When Ba2 Ca1 Si6 [P-3m1] is calculated with PET-OMat-S (machine-learned potential), the Hill shear modulus is 33.23 GPa, the polycrystalline Young's modulus (Hill) is 82.41 GPa, the elastic constant C11 is 109.0 GPa, the elastic constant C12 is 42.00 GPa, the elastic constant C13 is 31.92 GPa and the elastic constant C33 is 64.84 GPa.
When Pd3 Rb2 Te4 [Fddd] is calculated with LAK, the directional harmonic mean hole mass ⟨1/mh*⟩⁻¹ is 0.712 m0.